Calculated properties

Al2O3 on As-terminated In0.5Ga0.5As(001), As atom (bonded to 1 Ga at 2.47 Å, 1 As at 2.50 Å and 1 In at 2.65 Å; 5.1 Å from the defect's centre; 0.9 Å into the In0.5Ga0.5As from the interface) at a regular As-As bond with added F (charge -1; 0.2 Å into the In0.5Ga0.5As from the interface) in a stack by HSE (remark: one small model of the interface; the alloy is an ordered stand-in; the passivant doesn't stay bonded at the defect) => intrinsic-atomic-orbital (IAO) charge of As (ground state) -0.13 e